| compound | system | functional | remark | result |
|---|---|---|---|---|
| β-ZrF4(100) | ligand transfer F* + Al(CH3)3 → CH3* + AlF(CH3)2, which hands CH3 to a top Zr atom (originally bonded to 6 F; already with 1 CH3 in place of as many F), 1.54 nm² cell | RPBE//r2SCAN+rVV10 | not checked against measurements | energy of the most strongly bound state found (relative to the separated reactants) 0.17 eV |
| fluorinated β-Ga2O3(010) with 11.6 F/nm² | ligand transfer F* + SiHCl(CH3)2 → Cl* + SiHF(CH3)2, which hands Cl to a top Ga atom (originally bonded to 3 F and 2 O), 1.37 nm² cell | rev-vdW-DF2//r2SCAN+rVV10 | not checked against measurements; the surface is metastable, as it has a lower form | energy of the most strongly bound state found (relative to the separated reactants) -1.61 eV |
| fluorine-passivated α-Al2O3(0001) with 10.2 fluorine atoms per nm² | ligand transfer F* + BCl3 → Cl* + BFCl2, which hands Cl to a top Al atom (originally bonded to 2 O and 2 F), 1.37 nm² cell | r2SCAN+rVV10 | not checked against measurements; the starting site has a lower form | energy of the most strongly bound state found (relative to the separated reactants) -0.93 eV; reaction energy (from the most strongly bound state found to the separated products) 0.52 eV |